Simulation summary

| Compound | Symmetry | Functional | Lowest polar phonon frequency [cm⁻¹] |
|---|---|---|---|
| Cu2Ge3O8 | C2/m | derived from displacements and Berry phases for the dielectric response (r2SCAN+U) | 158 |
| YTiRuO6 | P312 | derived from displacements and Berry phases for the dielectric response (r2SCAN) | 80 |
| Na8Cu4Ti3SnO16 | P-1 | derived from displacements and Berry phases for the dielectric response (r2SCAN+U) | 123 |
| NiTaVO6 | C2/m | derived from displacements and Berry phases for the dielectric response (r2SCAN) | 117 |